Computed values

We ran hybrid DFT (HSE06) on a V_{Cs}⁰ center in cubic perovskite cesium cadmium trichloride (vs. pure elements, 35 atoms/cell) (remark: doubtful: it includes the strain energy of another functional's geometry) and found that its E_form is 6.3 eV.